We ran LDA on ordered Mg0.75Zn0.25O [P-43m, no. 215] (remark: doubtful: it includes the strain energy of another functional's geometry) and found that its mixing energy relative to ZnO and MgO in the F-43m structure is -9.964 meV per atom.
We ran rSCAN on ordered Mg0.25Zn0.75O [P-43m, no. 215] (remark: doubtful: it includes the strain energy of another functional's geometry) and found that its mixing energy relative to ZnO and MgO in the F-43m structure is -7.266 meV per atom.
We ran PBE+D3 on MgZnO2 [P-4m2] and found that its mixing energy relative to ZnO and MgO in the F-43m structure is -10.96 meV per atom.